Computed values

tantalum heminitride (Ta2N) (P-31m, #162), one B atom captured by the N monovacancy, most stable of the nonequivalent N vacancy sites by r2SCAN+rVV10 on rescaled r2SCAN geometries (remark: not checked against measurements; the lowest interstitial has a host atom off its site, which may take a high barrier to reach; in the undisturbed crystal it would dissolve less, bind to vacancies more strongly and perhaps move faster) → log10 of the vacancies per host atom needed to trap half of the B (100 °C) -29.6, log10 of the vacancies per host atom needed to trap half of the B (400 °C) -16.3, log10 of the vacancies per host atom needed to trap half of the B (800 °C) -10.1
amorphous InGaZnO_x (In/Ga/Zn molar ratio 3/2/1), O atom (neighbours Ga at 1.82 Å (which has 4 O), In at 2.15 Å (6 O), In at 2.35 Å (6 O), In at 2.52 Å (7 O)), quenched, defect-free, sample ID 4, 1 eV broadening applied, energy calibrant: measured ZnO peak by r2SCAN with a full core hole (remark: such values missed their lab check; a learned potential made the glass) → onset of the O K-edge absorption (where the cross-section reaches 0.25 Mb) 531.93 eV, centroid of the O K-edge absorption (over 528 to 548 eV) 538.32 eV, peak energy of the O K-edge absorption (1st of 3 peaks) 534.3 eV, peak energy of the O K-edge absorption (2nd of 3 peaks) 538.5 eV, peak energy of the O K-edge absorption (3rd of 3 peaks) 542.2 eV
amorphous In-Ga oxide (In:Ga = 2:1), Ga atom (bonded to 4 O; to 5 O without the defect; 3.39 Å from the defect) at an O vacancy holding one H (charge -1; as H on metal; the missing O was bonded to 1 In and 2 Ga; nearest metals In at 1.5 Å, Ga at 2.1 Å, Ga at 2.1 Å, In at 3.2 Å and Ga at 3.4 Å) by DFT (r2SCAN) (remark: not checked against measurements; a learned potential made the glass; the structure isn't a minimum in HSE06; it may ionize in a larger cell; metals trap two of the electrons, and in HSE06 such forms are almost never as stable as charge +1; without the cell's charged background, about 0.2 eV higher per unit of positive charge; with the core hole its sign may differ) → initial-state Ga 1s binding-energy shift (relative to its element's mean in the defect-free film) -0.26 eV, initial-state Ga 1s binding-energy shift (relative to the same atom without the defect) 0.11 eV
amorphous InGaZnO4 surface carrying 6.9 × 10¹⁴ OH/cm², band of the Ga-O stretch of OH bonded to Ga and In (one mode per cell) at the reacting site after the step O-SiH2(NHtBu)* + H2O → O-SiH2(OH)* + tBuNH2 (earlier: SiH2(NHtBu)2 binds at O-H and loses NHtBu as tBuNH2), in-plane cell area of 1.2 nm² by r2SCAN+rVV10 (remark: such values missed their lab check in r2SCAN+rVV10; one small patch, and a learned potential made the glass; the product may have lower forms) → harmonic wavenumber 549 cm-1, harmonic wavenumber with D in place of H 518 cm-1